First-principles data

Crystal  Space group  System  measured  Functional  Result
trigonal Ge5Si2C  #156  ε_[11-20] = +0.75%, uniaxial  -  DFT-r2SCAN  density of states within about 0.2 eV of the Fermi level 0.061 states/eV per atom; energy relative to the unstrained cell 0.492 meV/atom; uniaxial stress, positive in tension 1.070 GPa
Ti2MoCu  P4/mmm  -  -  DFT-HSE06  density of states within about 0.2 eV of the Fermi level 0.685 states/eV per atom; mean Fermi velocity 4.252 10⁵ m/s
hexagonal Sc3Sn  #194  -  -  WC  density of states within about 0.2 eV of the Fermi level 1.828 states/eV per atom
tetragonal Y3PdAg2  #123  at a pressure of 1 GPa  -  rev-vdW-DF2  density of states within about 0.2 eV of the Fermi level 0.727 states/eV per atom
tetragonal Ta3MoW4  #123  -  -  optB88-vdW  density of states within about 0.2 eV of the Fermi level 0.496 states/eV per atom
tetragonal NiAu4Ag  #123  [100], [001] shear strain component = +3%  -  AM05  density of states within about 0.2 eV of the Fermi level 0.483 states/eV per atom
cubic Ti3Ge  #223  lattice parameters set to Ti3Sn values  -  mBEEF  density of states within about 0.2 eV of the Fermi level 0.611 states/eV per atom; spin polarisation near the Fermi level -6.85 %; largest spin moment on one atom 0.960 μB
tetragonal MnAl  #123  -  MnAl (τ, P4/mmm): ordered moment = 1.94 μB (for Mn)  DFT-r2SCAN  density of states within about 0.2 eV of the Fermi level 0.516 states/eV per atom; mean Fermi velocity 5.447 10⁵ m/s; spin polarisation near the Fermi level -40.95 %; largest spin moment on one atom 3.306 μB
Li4NiZn3  P4/mmm  -  -  r2SCAN+rVV10  density of states within about 0.2 eV of the Fermi level 0.373 states/eV per atom
tetragonal MgHfGa2  #123  -  -  DFT-HSE06  density of states within about 0.2 eV of the Fermi level 0.289 states/eV per atom; mean Fermi velocity 7.904 10⁵ m/s
NbSe2  P63/mmc  -  -  r2SCAN+SOC  density of states within about 0.2 eV of the Fermi level 0.640 states/eV per atom
hexagonal MgZr6Sn  #187  -  -  DFT-PBEsol  density of states within about 0.2 eV of the Fermi level 0.751 states/eV per atom; shear modulus (Hill average) 44.82 GPa; Young's modulus (Hill average) 116.8 GPa; elastic constant C11 158.8 GPa; elastic constant C12 73.93 GPa; elastic constant C13 59.80 GPa